First-principles data

formula; system; method; remark; ΔE_B(O 1s, initial state) with respect to the pristine-film O average [eV]; initial-state O 1s core-level binding energy shift relative to the same atom in the defect-free structure [eV]
InGaZnO₄ in a low-density amorphous state at 5.53 g/cm³; "O atom (bonded to 2 In and 1 Ga; 3.99 Å from the defect) at interstitial H (charge -1; as H on metal; nearest metals Ga at 1.5 Å, Ga at 2.5 Å, Ga at 2.6 Å, Zn at 3.2 Å and Ga at 3.4 Å)"; DFT (r2SCAN); "not checked against measurements; a learned potential made the glass; usually not the lowest form at this charge; includes a lasting rearrangement of the glass; without the cell's charged background, about 0.2 eV higher per unit of positive charge; with the core hole its sign may differ"; -0.06; -0.39